{"compound": "orthorhombic AlGaBP3", "space_group": "No. 20", "method": "PET-MAD-S 1.6 (machine-learned potential)", "wavenumber of the lowest-lying optical phonon at the Brillouin zone centre (negative if imaginary) [cm-1]": 128.3, "directionally averaged lattice thermal conductivity κL at 300 K [W/mK]": 47.76, "direction-averaged lattice contribution to the thermal conductivity at 300 K with every element isotopically pure [W/mK]": 49.51}
{"compound": "monoclinic Pb2Na2S3", "space_group": "No. 12", "system": "-0.75% uniaxial strain along [001]", "method": "GGA-PBEsol", "wavenumber of the lowest-lying optical phonon at the Brillouin zone centre (negative if imaginary) [cm-1]": 44.62, "mean electronic dielectric constant ε∞": 6.788, "long-wavelength index of refraction (isotropic average)": 2.605}